Within PBEsol ΔSCF on r2SCAN geometries, a vanadium atom occupying a magnesium lattice site in rock-salt MgO (charge +3, atom: O with 1 V at 1.90 Å and 5 Mg at 2.16 to 2.40 Å, 1.9 Å from the defect) (remark: such values missed their lab check; less sure, as charge may have moved towards the hole) is found to have a binding-energy shift of the O 1s photoemission peak from its position in the defect-free material of 1.80 eV.
Within r2SCAN+rVV10, one Ca atom on free-standing monolayer 1H-MoSe2 with a vacancy of one Mo and three of its Se neighbours (cut from the upper face) (at the transition state for passing through) (remark: the saddle is unconfirmed) is found to have an energy cost of deforming the sheet of 1.53 eV.
adsorbed acetylacetonate on Al-terminated Ni2Al3(10-11) (1.93 nm² cell, acac: acetylacetonate) was studied in RPBE//rev-vdW-DF2 (remark: not checked against measurements), where its mean energy of formation per adspecies at a surface density of 0.5 nm⁻², relative to CH4(g), H2O(g) and H2(g) equals 4.36 eV, its mean energy of formation per adspecies at a surface density of 1.0 nm⁻², relative to CH4(g), H2O(g) and H2(g) equals 4.34 eV, its mean energy of formation per adspecies at a surface density of 1.6 nm⁻², relative to CH4(g), H2O(g) and H2(g) equals 4.39 eV, its mean energy of formation per adspecies at a surface density of 2.1 nm⁻², relative to CH4(g), H2O(g) and H2(g) equals 4.41 eV, its mean energy of formation per adspecies at a surface density of 2.6 nm⁻², relative to CH4(g), H2O(g) and H2(g) equals 4.72 eV and its mean energy of formation per adspecies at a surface density of 3.1 nm⁻², relative to CH4(g), H2O(g) and H2(g) equals 4.92 eV.
Zn segregated at the Σ3 (111)[1-10] symmetric tilt grain boundary in fcc Rh (one impurity atom per 0.75 nm²) was studied in RPBE (remark: only its sign in r2SCAN was checked against measurements), where its solute-induced change in the work of separation per solute atom in the Rice-Wang model, lowest-energy site on either fracture surface (negative = embrittling) equals -0.43 eV.
Cu interstitial near the amorphous SiO2/amorphous InGaZnO4 interface (0.2 Å inside a-InGaZnO4 from interface 2, O coordination number 4 (q = +3) and 2 (q = +1)) was studied in TASK (remark: one site in one model; one charge is only metastable; the glass itself may hold the carrier; not converged with the cell's size), where its defect level (+3/+2) above E_V of a-InGaZnO4 equals -0.33 eV.
the gas-phase proton-transfer reaction MoF5 + H2O2 → Mo(OOH)F4 + HF was studied in transition-state theory with Eckart tunneling on r2SCAN-D4//ωB97X-D3(BJ) (remark: the same calculation in ωB97M-V missed its lab check on rates), where its log10 of the high-pressure-limit rate constant (cm³ molecule⁻¹ s⁻¹) at 100 °C equals -11.9, its log10 of the high-pressure-limit rate constant (cm³ molecule⁻¹ s⁻¹) at 200 °C equals -12.5, its log10 of the high-pressure-limit rate constant (cm³ molecule⁻¹ s⁻¹) at 300 °C equals -12.8 and its log10 of the high-pressure-limit rate constant (cm³ molecule⁻¹ s⁻¹) at 400 °C equals -13.0.
the gas-phase dissociative electron attachment e⁻ + Ti(MeCp)H3 → TiH3⁻ + MeCp was studied in ωB97M-V//ωB97X-D3(BJ) (remark: not checked against measurements; unsure, as CCSD(T) disagrees), where its thermodynamic energy threshold E_thr at 0 K equals 2.58 eV.
A Hf atom (bonded to 3 N and 5 C) of intact adsorbed HfCp(NMe2)3 on bare Cu(100) surface (surface coverage 0.99 nm⁻²) was studied in RPBE ΔSCF on r2SCAN+rVV10 geometries (remark: its lab check passed, but had no case like this; its calibration, in a metal, may not carry over; less sure for a transition metal in a compound), where its BE(Hf 4f7/2) relative to the Fermi edge with single-line experimental calibration equals 16.21 eV.
Within GGA-PBEsol, randomly placed interstitial O atoms in Ni3Al (Pm-3m) (2.9 per 100 lattice sites, begun with parallel moments) is found to have a minimum O–O nearest-neighbor distance of 2.46 angstrom, a minimum interatomic distance r_min for O-Al pairs of 1.86 angstrom, a minimum interatomic distance r_min for O-Ni pairs of 1.89 angstrom, a minimum Al–Al nearest-neighbor distance of 3.28 angstrom, a minimum interatomic distance r_min for Al-Ni pairs of 2.32 angstrom and a minimum Ni–Ni nearest-neighbor distance of 2.41 angstrom.
Within HISS + transition-state theory with r2SCAN prefactors, oxygen interstitial (O_i) in a-In-Ga-Zn-O with In:Ga:Zn = 4:1:1 (averaged over sites) (remark: a learned potential made the glass; not checked against measurements; it may sooner change its charge at most sites; a lower hop is often missed) is found to have a log10 of the excess O²⁻ hopping rate in s⁻¹ over the lowest barrier, charge state -2, at 100 °C of -1.7, a log10 of the excess O²⁻ hopping rate in s⁻¹ over the lowest barrier, charge state -2, at 250 °C of 2.6 and a log10 of the excess O²⁻ hopping rate in s⁻¹ over the lowest barrier, charge state -2, at 400 °C of 5.0.
The point defect Rh_Ga in monoclinic Ga2O3 (charge +1, spin 1/2, on the Ga site with 6 O at a mean 2.00 Å, about Cs symmetry, nucleus: Ga with 4 O at 1.82 to 1.88 Å, 3.36 Å from the atom with the most spin, mean of 2 alike) was studied in DD-PBE0 on HSE06 geometries, where its N↑ − N↓ in the atom's Voronoi cell equals -0.001 electrons.
non-centrosymmetric orthorhombic Pca21 HfO2 with S on 1.56% of the anion positions (variable-cell relaxation to zero stress, Hf32O63S supercell) was studied in GGA-PBEsol (remark: not checked against measurements), where its average high-frequency dielectric constant ε_∞ equals 5.25.
Within LAK on r2SCAN geometries, a Ga atom (bonded to 4 O; 3.20 Å from the defect) at interstitial H (charge -1; as a hydroxyl; nearest metals Zn at 2.4 Å, Ga at 2.4 Å, Ga at 2.5 Å, Ga at 2.7 Å and In at 2.9 Å) in amorphous InGaZnO_x (In/Ga/Zn molar ratio 3/2/1) (remark: such values missed their lab check; a learned potential made the glass; metals trap two of the electrons, and in HSE06 such forms are almost never as stable as charge +1; includes a lasting rearrangement of the glass) is found to have a gallium-71 quadrupolar coupling C_Q of 11.1 MHz.
Within GGA-PBEsol, polar orthorhombic (Pca21) Hf0.5Zr0.5O2 with Ge on 6.25% of the cation sites and Ce on 6.25% of the cation sites (stress-free, one quasi-random Hf14Zr14Ge2Ce2O64 cell, single domain, axis 1 the long one and 3 along the polarization as counted from fluorite) (remark: not checked against measurements) is found to have an e33 piezoelectric coefficient of -1.80 C/m2, an e31 piezoelectric coefficient of -1.86 C/m2, an e32 piezoelectric coefficient of -1.75 C/m2, an e15 piezoelectric coefficient of -0.31 C/m2 and an e24 piezoelectric coefficient of 0.98 C/m2.
Within TASK on r2SCAN geometries, bulk SnO2 (P42/mnm) in which Mn substitutes for 4.17 mol% of the Sn (dopant density 1.1×10²¹ cm⁻³) (periodically repeated neutral dopants, lattice constants fixed at the undoped r2SCAN values, no SOC) (remark: not checked against measurements) is found to have a shift of the valence band maximum on doping, referenced to the host atomic cores of 0.076 eV, an unfolded spectral weight of the valence band maximum of 96 %, a VBM weight on Mn of 0.0 %, a minority-spin VBM minus majority-spin VBM of -0.007 eV, a host-core-aligned shift of the conduction band minimum (CBM) with doping of 0.113 eV and a Bloch spectral weight of the CB edge of 97 %.
Within r²SCAN, S on P's site next to interstitial H in zinc-blende InP (F-43m) (in its lowest form at each charge) is found to have a defect relaxation volume for q = 0 of 5.7 Å^3, a rate of change of formation energy with (001) in-plane biaxial tensile strain at charge 0 of -22 meV/%, a dE_f/dε for uniaxial stress ∥ [110] (ε > 0 in tension, q = 0, min. over orientations) of -14 meV/% and a strain derivative of the defect formation energy for uniaxial stress along [110] (tensile strain positive), charge state 0, maximum over defect orientations of -8 meV/%.
the reactant complex of the gas-phase ligand exchange Co(tmeda)Cl2 + Al(C2H5)3 → Co(tmeda)(C2H5)Cl + Al(C2H5)2Cl (quartet; tmeda: tetramethylethylenediamine) was studied in ωB97X-D3(BJ), where its entropy difference ΔS vs. free reactants (298 K, 1 bar) equals -197.9 J/(mol K), its Hirshfeld partial charge summed over the first reactant's atoms equals 0.34 e and its integrated spin density on the atoms of reactant 1 equals 2.98.
antipolar orthorhombic Pbca ZrO2 (lattice-matched to the polar phase's (101) plane under -1% biaxial strain, in its own preferred orientation by energy) was studied in r²SCAN (remark: not checked against measurements), where its film energy relative to the polar orthorhombic phase (Pca2_1) film equals -14.2 meV per formula unit.
Within HSE06 on r2SCAN geometries, a Ga atom (bonded to 4 O; 3.66 Å from the defect) at an O vacancy holding one H (charge -1; as H on metal; the missing O was bonded to 2 Ga and 1 Zn; nearest metals Ga at 1.8 Å, Ga at 1.9 Å, Ga at 3.1 Å, Ga at 3.1 Å and Zn at 3.3 Å) in amorphous Ga-Zn oxide (Ga:Zn = 2:1) (remark: such values missed their lab check; a learned potential made the glass; metals trap two of the electrons) is found to have a gallium-71 quadrupolar coupling C_Q of -15.1 MHz.
the homogeneous gas reaction Ga(C2H5)3 + F → Ga(C2H4)(C2H5)2 + HF (abstraction by F) was studied in collision theory for hard spheres 5 Å across (remark: not checked against measurements; no saddle was found, and the real rate may be far lower; one step's saddle wasn't found in DFT; the pair may be trapped as a complex), where its common logarithm of an upper bound on the second-order rate coefficient in cm³ molecule⁻¹ s⁻¹ at 100 °C in the infinite-pressure limit equals -9.3, its common logarithm of an upper bound on the second-order rate coefficient in cm³ molecule⁻¹ s⁻¹ at 200 °C in the infinite-pressure limit equals -9.2, its common logarithm of an upper bound on the second-order rate coefficient in cm³ molecule⁻¹ s⁻¹ at 300 °C in the infinite-pressure limit equals -9.2 and its common logarithm of an upper bound on the second-order rate coefficient in cm³ molecule⁻¹ s⁻¹ at 400 °C in the infinite-pressure limit equals -9.1.
Li at the Σ9 (114)[1-10] symmetric tilt grain boundary in bcc Mo (one solute atom per 0.84 nm²) was studied in RPBE (remark: the same calculation in r2SCAN missed its lab check), where its impurity segregation energy from substitutional solution in bulk molybdenum, energetically most favourable site (negative if bound) equals -0.61 eV.
Within optB86b-vdW, a bilayer of WSSe (Se-W-S from the bottom) on WSSe (S-W-Se from the bottom) midway between AbA BcB and AbA CaC stacking (at +4% biaxial strain, sites lettered from the bottom, anions in capitals) (remark: not checked against measurements; sensitive to the choice of valence shells) is found to have an energy relative to AbA BcB stacking of 16.75 meV per unit cell and a d_int (distance between the layers' facing atomic planes) of 3.304 angstrom.
An N atom (in C8H24N4Zr; bonded to 2 C and Zr; one of 2 alike) of reacted Zr(NMe2)4 (split into C4H12F2N2Zr (with F2 from the slab, with no bond to the surface) and 2 × C2H6N (on Si)) on Si(100)-(2×1), with one F on each dimer atom (coverage 0.85 per nm²) was studied in r2SCAN on r2SCAN+rVV10 geometries (remark: other products may be lower), where its Bader atomic charge q(N) in the electronic ground state equals -1.27 e, its Bader charge of N with the core hole (hole charge included) equals -1.21 e, its increase in the adsorbate's Bader electron population with the core hole (an overestimate of the charge transfer) equals 0.21 and its highest minus lowest initial-state N 1s core-level shift (CLS) among like atoms equals 0.21 eV.
an In vacancy near the interface of Al2O3 on In-terminated InP(001) (3.5 Å into the InP from interface 1, the upper cation-terminated (001) face of InP against Al2O3, at a site bonded to 4 P, Fermi level at the VBM of InP, against tetragonal In) was studied in HSE (remark: one site in one model; includes a wider rearrangement of the stack; a hybrid's energy for a metal is a doubtful reference; not checked against measurements), where its formation energy (q = -1) equals 3.98 eV.